Computed values

orthorhombic O5UV in #57; r2SCAN+U; magnetic moment 0.00 μB/atom
tetragonal F2Fe2OSe2Sr2 in #139; r²SCAN; magnetic moment 0.00 μB/atom
monoclinic O9V4 in #12; r2SCAN+U; magnetic moment 0.15 μB/atom
CuInCr4S8 in F-43m; r²SCAN; magnetic moment 0.00 μB/atom
monoclinic Gd2O7Zr2 in #12; r²SCAN; magnetic moment 0.00 μB/atom
orthorhombic Ba2Mn2O5 in #55; r2SCAN+U; magnetic moment 0.00 μB/atom
tetragonal CaFe2P2 in #139; r²SCAN; magnetic moment 0.00 μB/atom
monoclinic C3Cr2Y2 in #12; r²SCAN; magnetic moment 0.00 μB/atom
trigonal CrO6ScTe in #163; r2SCAN+U; magnetic moment 0.00 μB/atom
cubic F12Fe2Li3Na3 in #230; r2SCAN+U; magnetic moment 0.00 μB/atom
Ca2Fe2O5 in Pnma; r2SCAN+U; magnetic moment 0.00 μB/atom
rhombohedral CuF6Ni in #148; r2SCAN+U; magnetic moment 0.12 μB/atom